We ran PET-MAD-S 1.6 (machine-learned potential) on ZrAuSn₂ in P4/mmm and found that its ΔEf is -0.34 eV per atom.

We ran LDA on Au3TaS4 in P-43m and found that its mh* (harmonic average over directions) is 0.467 mₑ, its GH is 21.42 GPa, its VRH Young's modulus is 55.50 GPa, its elastic constant C11 is 92.17 GPa and its elastic constant C12 is 21.70 GPa.